| compound | symmetry | case | functional | remark | result |
|---|---|---|---|---|---|
| AlF–H bond-breaking step AlHF* → AlF* + H* on Al-terminated D023-ZrAl3(110) | - | - | rev-vdW-DF2 | this method puts whole depositions too far uphill | reaction energy relative to isolated adsorbed species, without coadsorbate interactions 0.21 eV |
| a-SiO2 between two TiN(001) contacts (1.7 extra O/nm²) | - | Ti atom (bonded to 6 N at 1.98 to 2.37 Å; bonded to the added N; in the electrode's outer plane) at N on O's site (1.9 Å into the amorphous SiO2 from the electrode's outer plane) in a stack | LAK ΔSCF on r2SCAN geometries | atoms' shifts narrowly missed their lab check; one small model of the interface | Fermi-level-referenced Ti 2p3/2 binding energy (calibrated with one measured line) 455.26 eV; Ti 2p CLS vs. the average BE in the defect-free electrode interior 0.29 eV |
| α-cristobalite SiO2(101) surface with a single-silanol density of 4.9 nm⁻² | - | reaction O-ZnCl* + Sb(SiMe3)3 → O-Zn(Sb(SiMe3)2)* + SiMe3Cl (ligand swap with a co-reactant; following O-H* + ZnCl2 → O-ZnCl* + HCl; the grafted Zn is bonded to one O and one OH of the surface), 1.63 nm² cell | r2SCAN+rVV10 | - | interatomic distance of the newly created Zn-Sb bond in the reaction product 2.50 Å |
| reaction Cu(iPr-amd)* + H* → Cu* + HiPr-amd* on Al/Cu-terminated θ-CuAl2(101) | - | HiPr-amd: N,N'-diisopropylacetamidine, iPr-amd: N,N'-diisopropylacetamidinate | r2SCAN+rVV10//rev-vdW-DF2 | this method puts whole depositions too far uphill | reaction energy relative to isolated adsorbed species, without coadsorbate interactions 0.53 eV |
| hexagonal lanthanum(III) oxide | - | Si–Y defect pair (Si_{La}–Y_{La}), charge +1, atom: O with 1 Si at 1.68 Å, 1 Y at 2.28 Å and 2 La at 2.46 to 2.47 Å, 1.7 Å from the defect | HSE06 ΔSCF on r2SCAN geometries | such values missed their lab check | oxygen 1s core-electron binding energy minus its value at the same site in the defect-free lattice 1.52 eV; O 1s XPS chemical shift vs. the mean of all oxygen sites in the defect-free crystal 1.65 eV |
| adlayer of CH3O on the Al termination of Ni2Al3(10-11) | - | 1.21 nm² cell | RPBE//rev-vdW-DF2 | not checked against measurements; the surface itself rearranges; at best metastable in rev-vdW-DF2; may be far too high, as forms that rebuild the surface were set aside | average formation energy per adsorbate at a coverage of 13.2 nm⁻², relative to gas-phase CH4, H2O and H2 1.56 eV |
| shorted capacitor of polar (Pca21) Hf0.5Zr0.5O2 (001) on Ti-ended TiN(111) and under Pd(111) | - | 8 cation planes thick, ordered alloy, rock-salt TiN and fcc Pd strained to fit the film, abrupt single-domain model, polarization counted from cubic fluorite, polarized toward the top interface, planes counted from the interface that the polarization points away from | r2SCAN+rVV10 | not checked against measurements; the top electrode is strained by up to 5.4% | cation ⟨q_Bader⟩ in cation layer 7 2.66 e; cation ⟨q_Bader⟩ in cation layer 8 2.46 e |
| O diffusion along the coincidence interface of Cu(111) with Al-terminated wurtzite AlN(0001) | - | matched at 13:9 surface cells, rotated by 13.9°, AlN strained by -2.2% and -2.2% | GGA-PBEsol | the same calculation in r2SCAN missed its lab check; an idealized interface | substitutional O energy relative to the most stable O site there 0.60 eV; energy of the O interstitial relative to the lowest-energy O configuration there 0.00 eV |
| antiferrodistortive strontium titanium oxide | - | Cr dopant on a Ti site (Cr_{Ti}), charge 0, spin 1, about C1 symmetry, nucleus: O with 1 Cr at 1.81 Å, 1 Ti at 2.12 Å and 2 Sr at 2.63 to 2.67 Å, 1.81 Å from the atom with the most spin | HSE06 hybrid DFT | some of the distortion may be the host's own | ¹⁷O A-tensor eigenvalue of smallest magnitude 6.66 MHz; ¹⁷O principal hyperfine coupling constant (middle by magnitude) -11.0 MHz; principal component of A(¹⁷O) with the largest absolute value 12.2 MHz; core contribution to the ¹⁷O Fermi contact term -1.25 MHz |
| Rh (metallic rhodium) | Fm-3m | in uniaxial strain normal to (110), lateral lattice held | r2SCAN meta-GGA | run without spin, though a magnetic state lies lower at the highest stress; past the first instability in r2SCAN | ΔV/V0 at 30% tensile strain 30.0 %; ΔV/V0 at 33% tensile strain 33.0 %; ΔV/V0 at 36% tensile strain 36.0 %; ΔV/V0 at 39% tensile strain 39.0 %; ΔV/V0 at 42% tensile strain 42.0 %; ΔV/V0 at 45% tensile strain 45.0 % |
| a single W adatom on Al(111) with Pd in a quarter of its top layer | - | - | r2SCAN+rVV10 | the adatom is metastable, as it's lower once it enters or rearranges the surface; the adatom is partly embedded, or the surface buckles under it; functionals disagree on its spin; the added element's arrangement is assumed | shortest adatom–Pd bond length at the global-minimum site 2.49 Å; adatom height at the lowest-energy site, relative to the outermost atom of the clean surface 1.01 Å; absolute value of the Hirshfeld-projected spin moment on the adatom, most stable site 1.26 μ_B |
| a-In–Ga–Zn–O with cation ratio In:Ga:Zn = 2:1:3 | - | O atom (bonded to 1 In and 3 Zn at 1.96 to 2.30 Å), defect-free, quenched sample 4 | HSE06 on r2SCAN geometries | such values missed their lab check; a learned potential made the glass | ¹⁷O quadrupolar coupling constant C_Q 3.19 MHz |
| bare (110)-oriented Mo | - | band of the antisymmetric Ta-Cl stretch of Cl bonded to Mo and Ta (mixed with the symmetric Mo-Cl stretch of Cl bonded to three Mo; one mode per cell) at the reacting site after the step TaCl5 → TaCl4* + Cl*, 1.1 nm² cell | rev-vdW-DF2 | such values missed their lab check in r2SCAN+rVV10; the product may have lower forms | harmonic vibrational wavenumber ν̃ 303 cm-1 |
| tetragonal P42/nmc phase of ZrO2 with 12.5% of its cations replaced by Al, one adjacent cation plane after another along the c axis of the polar phase, and 3.12% of its O atoms removed for charge neutrality | - | stress-free, Zr28Al4O62 cell | r2SCAN+rVV10 | - | density ρ 5.739 g cm⁻³ |
| rearranged form of amorphous Al2O3 with OH, then modified (added HCl: 3.6 per nm²) | - | recoil ejection of Cl from the surface, kick along the outward normal to the Cl atom, which has no covalent bonds to the surface and is outermost, 1.11 nm² cell at 0 K | r2SCAN meta-GGA | not checked against measurements; it's an ion on the surface but leaves neutral, so this includes moving an electron; a learned potential made the glass | E_removal (neutral Cl to infinite separation, unrelaxed) 5.49 eV |
| bare W(100) | - | recoil ejection of W from the surface, kick 25° from the outward normal at a random open azimuth to the W atom, which has 9 W-W bonds to the surface and is outermost, 0.80 nm² cell at 0 K, one trajectory after a recoil of 13.4 eV | r2SCAN molecular dynamics | - | perpendicular kinetic energy E⊥ of W at 17.44 fs 9.68 eV; perpendicular kinetic energy E⊥ of W at 32.99 fs 8.06 eV; perpendicular kinetic energy E⊥ of W at 49.53 fs 6.63 eV; perpendicular kinetic energy E⊥ of W at 70 fs 5.11 eV; perpendicular kinetic energy E⊥ of W at 94.9 fs 3.69 eV; perpendicular kinetic energy E⊥ of W at 121.36 fs 2.64 eV |
| Co diffusion along the Cu(111)/O-terminated α-quartz SiO2(0001) coincidence interface | - | matched at 4:1 surface cells, rotated by 0°, SiO2 strained by 2.8% and 2.8% | GGA-PBEsol | the same calculation in r2SCAN missed its lab check; an idealized interface; may depend on the cell's width | activation enthalpy of diffusion in the [-101] direction, including any defect formation enthalpy 1.09 eV; minimum activation energy over directions, referenced to bulk diffusion -1.27 eV; Ea,gb(min) − Ea,bulk + ΔE_seg -1.31 eV |
| HfNI3(ads) → HfI3(ads) + N(ads) on HfN(100) (Hf/N termination) | - | - | RPBE//rev-vdW-DF2 | this method puts whole depositions too far uphill | reaction energy relative to isolated adsorbed species, without coadsorbate interactions 2.76 eV |
| adsorbate-free Ru (0001) facet | - | surface Ru atom (bonded to 9 Ru, and to Al of the adsorbate; level with the adsorbate-free surface's top heavy atom; one of 3 alike) beside the adsorbed product of the step AlMe2* → AlMe* + Me* (earlier: AlMe3 monomer dissociates at its bond to Me), coverage 0.99 per nm² | PBEsol ΔSCF on r2SCAN+rVV10 geometries | its lab check passed, but had no case like this; one Me had left the Al atom beforehand, which the equation doesn't show; the product may have lower forms | Ru 3d5/2 BE (vs. EF, one-point calibration to experiment) 279.62 eV; Ru 3d5/2 binding energy shift relative to the substrate peak -0.37 eV |
| monoclinic HfO2 | P21/c | Al on Hf's site next to S on O's site, charge 0, spin 1/2, on the O site with 3 Hf at a mean 2.08 Å, about C1 symmetry, nucleus: O with 3 Hf at 2.05 to 2.14 Å, 2.67 Å from the atom with the most spin | HSE06 hybrid DFT | this charge is never the stable one | ¹⁷O A-tensor eigenvalue of smallest magnitude -2.32 MHz; ¹⁷O principal hyperfine coupling constant (middle by magnitude) -2.46 MHz; principal component of A(¹⁷O) with the largest absolute value -23.6 MHz; core contribution to the ¹⁷O Fermi contact term 5.77 MHz |
| gaseous ScCl2(NHtBu)⁻ | - | doublet, anion of: (tert-butylamido)dichloroscandium | ωB97X-D3(BJ) | - | zero-point vibrational energy (ZPVE) 3.781 eV |
| Al2AsSb | P-4m2 | interstitial H (H_{i}), an ordered alloy | HSE06 hybrid DFT | a lower state may be missing; spin-orbit coupling matters here, and is left out | (+/−) transition level above the valence band 0.60 eV; (+/−) transition level below the conduction band 0.75 eV |
| isolated Nb adatom at the A step of stepped Ag(111) (square microfacet) | - | - | GGA-PBEsol | the same calculation in r2SCAN+rVV10 missed its lab check on barriers; the adatom is metastable, as it's lower once it enters or rearranges the surface | hop barrier on the terrace at the top of the step 0.036 eV; migration barrier along the step bottom, by hopping 0.401 eV; barrier for adatom descent by rolling over the step edge, from the upper-edge site 0.802 eV; ES barrier for descent by hopping, E_saddle(step) − E_saddle(terrace) 0.811 eV; push-out barrier for step descent, from the upper edge 0.075 eV; ES barrier for descent by exchange, E_saddle(step) − E_saddle(terrace) 0.084 eV |
| bare AlN(10-10) | - | surface N atom (bonded to 3 Al, and to Hf of the adsorbate; level with the adsorbate-free surface's top heavy atom) beside reacted Hf(NEtMe)4 (split into C9H24HfN3 (on Al and N) and C3H8N (on Al)), coverage 0.59 per nm² | PBEsol ΔSCF on r2SCAN+rVV10 geometries | its lab check passed, but had no case like this; other products may be lower | N 1s BE (vs. E_vac of the adsorbate-free surface, one-point calibration to experiment) 401.20 eV; N 1s binding energy shift relative to the substrate peak -0.15 eV |
| MgO (magnesia) | Fm-3m | Ga–Li defect pair (Ga_{Mg}–Li_{Mg}), in its lowest form at each charge | HSEsol | the pair may not be bound; not checked against measurements | (0/2−) transition level above the valence band 6.25 eV; shift per unit pressure of the (0/-2) defect level measured from the valence band edge, ET − EV 56 meV/GPa; pressure coefficient of the depth of the (0/-2) charge transition level below the conduction band edge 7 meV/GPa |
| β-Ga2O3 | C2/m | Mo on Ga's site, on the Ga site with 4 O neighbours at a mean 1.84 Å, net spin 0 μB at charge +3 and 1 μB at charge +2, in a metastable form at charge +2 | DD-r2SCAN | - | (3+/2+) triple donor level above the valence band 2.25 eV; (3+/2+) triple donor level below the conduction band 3.29 eV |
| ZrSi2 (zirconium disilicide) | Cmcm | (101) face, C49 structure, axes c < a < b, 13.0 Å slab, relaxed in the 1×1 cell, a cut that shares one atomic plane's atoms between the two sides, with Si outermost on one side and Zr and Si on the other | r2SCAN meta-GGA | may depend on the slab's thickness | electron work function (on the side cut with Si outermost) 4.12 eV; electron work function (on the side cut with Zr and Si outermost) 3.94 eV |
| low-density a-InGaZnO4 (ρ = 5.24 g/cm³) | - | O atom (bonded to 2 In and 1 Zn; 3.59 Å from the defect) at an O vacancy with one H 2.5 Å away (charge -1; as H on metal; the missing O was bonded to 2 In and 2 Zn; the metals nearest to the vacant site are In at 1.7 Å, Zn at 1.8 Å, In at 2.1 Å, Zn at 2.3 Å and Ga at 3.4 Å) | r2SCAN meta-GGA | not checked against measurements; a learned potential made the glass; it may ionize in a larger cell; metals trap two of the electrons, and in HSE06 such forms are almost never as stable as charge +1; without the cell's charged background, about 0.2 eV higher per unit of positive charge; with the core hole its sign may differ | initial-state O 1s core-level shift (CLS) from the mean O binding energy in the defect-free film -1.09 eV; initial-state O 1s core-level binding energy shift relative to the same atom in the defect-free structure -0.35 eV |
| amorphous indium-gallium oxide (1:2 In:Ga) | - | Ga atom (bonded to 5 O at 1.83 to 1.99 Å), defect-free, quenched sample 6 | r2SCAN meta-GGA | such values missed their lab check; a learned potential made the glass; the sign means little, as η is near 1 | ⁷¹Ga NMR quadrupolar coupling parameter C_Q -14.4 MHz; quadrupole asymmetry parameter η 1 |
| the first transition state in the aqueous cleavage of the Si-O bond of Si(OH)2-O in the ring Si(OH)2O(SiH2O)3 (a cluster model of SiO2) by H3PO4 with H3O⁺ | - | 3 further explicit waters, etchant at 1 mol/L, its parts already together, associative path; at this point: Si-O forms and H transfer | B3LYP-D4/C-PCM | - | Si-O bond distance (bond to the leaving group) 1.637 Å; abs(ν_imag) 93 cm-1; bond-forming Si–O distance 2.107 Å; entering group–reaction centre–leaving group angle 84 deg |
| amorphous In-Ga oxide (In:Ga = 1:1) | - | O atom (neighbours Ga at 1.86 Å (which has 4 O), Ga at 1.90 Å (5 O), In at 2.10 Å (6 O)), defect-free, quenched sample 7 | HSE06 ΔSCF on r2SCAN geometries | not checked against measurements; a learned potential made the glass | ΔBE(O 1s) relative to the O mean in the defect-free film -0.22 eV |
| reaction CpH* → (Cp)* + H* on Mo/Si-terminated tetragonal MoSi2(110) | - | - | r2SCAN+rVV10//rev-vdW-DF2 | not checked against measurements | reaction energy relative to isolated adsorbed species, without coadsorbate interactions 0.48 eV |